Calculated properties

ZrTe (zirconium monotelluride) in P-6m2 by RPA@r²SCAN -> formation enthalpy -1.1 eV per atom
Co4NbTa3Si4 in P-43m by DFT-PBEsol -> mean atomic volume 14 A^3/atom
AlRu4Ti3 in Pmmm by DFT-PBEsol -> formation enthalpy -0.8 eV per atom
KTlInNbTe4 in I222 by DFT-PBEsol -> mean atomic volume 34 A^3/atom
MgTeSe4 in P2/c by vdW-DF2 -> mean atomic volume 30 A^3/atom
Ag5Ni2 in C2/m by HSEsol+SOC -> density of states within about 0.2 eV of the Fermi energy 0.297 states/eV per atom
Zn2Cd2SeTe3 in R3m by TASK -> hole effective mass (harmonic mean over directions) 0.324 m₀
InAl3As4 in P3m1 by PBEsol+SOC (remark: without LO-TO splitting) -> highest phonon wavenumber at q = 0 (without LO–TO splitting) 368 cm^-1